First-principles data

La-Pt-Mg-In compound La4Pt4MgIn (P4/m) by PET-OMAD-S (machine-learned potential) → E_f -1.03 eV/atom
(1 0 0) Zn2Cd3S3Se2 surface (Imm2), 4.0 Å film by LDA → electron affinity (EA) 3.86 eV
Sc-W compound ScW5 (C2/m) by r2SCAN+rVV10 → volume 16.3 Å³/atom
Ca3Au4Zn7 (P-1), neutral Zn vacancy (next to 4 Au, 4 Ca and 3 Zn), 28-atom cell, from the pure elements by r²SCAN → formation energy 0.65 eV
iridium nickel indium boride IrNi2InB (P2/m) by HSE06 → near-Fermi-level density of states (DOS, window half-width ≈ 0.4 eV) 0.331 states/eV per atom
Ba-La-Au compound BaLaAu4, film with its surfaces parallel to the (11-20) planes, about 7 Å thick (on the ordered crystal's own axes), with Cu for the outermost Au by HSE06 → near-Fermi-level density of states (DOS, window half-width ≈ 0.2 eV) 0.466 states/eV per atom
chalcopyrite InAgTe2, Br substituting for Te, 1 in 16 by MACE-MPA-0 (machine-learned potential) → energy of substitution -0.19 eV
Ta-W-Mo compound TaW4Mo (P-3m1), (10-10) slab, 11.7 Å film by PBEsol → near-Fermi-level density of states (DOS, window half-width ≈ 0.2 eV) 0.672 states/eV per atom
La2CdAs4 (P-4m2) by PBEsol → volume 24.4 Å³/atom
TiGeN2O (Cc), Si substituting for Ge, 1 in 6 by PBEsol → theoretical maximum bandgap in the neighbourhood of the Fermi energy 2.567 eV, theoretical ε(lowest unoccupied) − ε(highest occupied) 2.567 eV
Ir3Rh5Co8 (P3m1) by r2SCAN+rVV10 → near-Fermi-level density of states (DOS, window half-width ≈ 0.4 eV) 0.963 states/eV per atom, spin polarisation near the Fermi level -29.01 %, maximum spin magnetic moment on a single atom 2.136 Bohr magnetons
Bi2ScSbTe6 (Pm), two-dimensional crystal, 2 layers by rVV10 (remark: doubtful) → ionisation energy 5.53 eV
V-Pd-Zn compound VPd2Zn (P4/mmm), (1 1 0) slab, 7.7 Å film by r²SCAN → magnetic moment per atom 0.53 μB/atom
HfPtSe2Te2 (Cm), sheet, 3 layers by r2SCAN+D3(BJ) (remark: doubtful: the gap is so narrow that the bands may be crossed or inverted) → theoretical band-gap energy 0.07 eV
MgAg6Bi (P-6m2) by r²SCAN → unit cell dimension a 6.075 Å, c lattice constant 4.798 Å
Hf4TeSe3H4I4 (R3m) by SCAN+rVV10 → conduction-band effective mass 0.62 m_0
Cd2ZnSSe2 (P3m1), neutral Cd vacancy (site 2 of 4), 36-atom cell by mBEEF → theoretical maximum bandgap in the neighbourhood of the Fermi energy 1.507 eV, theoretical ε(lowest unoccupied) − ε(highest occupied) 0.000 eV
Mg6LaCu2 (P4/mmm), Mn substituting for Cu, 25% Mn by r²SCAN → unit cell dimension a 4.381 Å, c lattice constant 10.41 Å, average bond length at the dopant site (5 nearest neighbors) 2.776 Å, relative change in volume per atom 1.958 %
iridium copper sulfide IrCuS3 (C2/m) by r²SCAN → volume 17.2 Å³/atom
tantalum niobium carbide Ta3Nb2C5 (Immm), (0 0 1) slab, 15.7 Å film by HSE06 (remark: doubtful: it includes the strain energy of another functional's geometry) → surface energy per unit area 3.68 J/m^2
tin oxide Sn2O3 (C2/m), two-dimensional crystal, 2 layers by r2SCAN+D3(BJ) → electron affinity (EA) 3.43 eV
Ru-Ir-Co compound RuIr3Co2 (P-1) by SevenNet-0 (machine-learned potential) (remark: not the ground state) → bulk modulus B 272 GPa
Co2NiCu (I-4m2), (100) surface, 5.3 Å film by r²SCAN (remark: doubtful: it includes the strain energy of another functional's geometry) → surface energy per unit area 2.26 J/m^2
Cu-Au-In compound CuAu3In8 (P422) by r²SCAN → near-Fermi-level density of states (DOS, window half-width ≈ 0.4 eV) 0.332 states/eV per atom, energy of mixing ΔE_mix (reference states: AuIn2 and CuIn2, both in space group I4/mcm) -3.413 meV atom⁻¹
tavorite-type NiLiSO4F, neutral interstitial O, 32-atom cell by r²SCAN → total spin moment per cell 0.000 Bohr magnetons, maximum spin magnetic moment on a single atom 1.734 Bohr magnetons
HP2-SiS2, Cu substituting for Si (site 2 of 3), 1 in 12 by BLYP+D3 (remark: doubtful) → total spin moment per cell 0.110 Bohr magnetons, maximum spin magnetic moment on a single atom 0.032 Bohr magnetons
Ti-In compound TiIn2 (Cmmm), (1 0 0) slab, 8.5 Å film by BEEF-vdW → near-Fermi-level density of states (DOS, window half-width ≈ 0.2 eV) 0.918 states/eV per atom
Ga2TeSe (Pnma) by PET-OMat-S+D3(BJ) (machine-learned potential) → Hill-averaged shear modulus GH 16.55 GPa, isotropic Young's modulus in the Voigt–Reuss–Hill (VRH) scheme 41.63 GPa, Poisson's ratio from the Hill-averaged bulk and shear moduli 0.258
yttrium scandium antimonide Y5ScSb6 (C2/m), Ge substituting for Sb (site 2 of 2), 1 in 18 by BEEF-vdW → near-Fermi-level density of states (DOS, window half-width ≈ 0.4 eV) 0.206 states/eV per atom
Ti-Cu-Al-Ga compound Ti6CuAlGa (P-6) by PET-MAD-S 1.6 (machine-learned potential) → E_f -0.26 eV/atom
SrIrGe2 (C2/c), Ca substituting for Sr, 1 in 8 by PBEsol → near-Fermi-level density of states (DOS, window half-width ≈ 0.4 eV) 0.471 states/eV per atom
nickel copper silicide NiCu2Si (I-4m2), (1 0 0) slab, 9.0 Å film by MS-B86bl → work function Φ 4.55 eV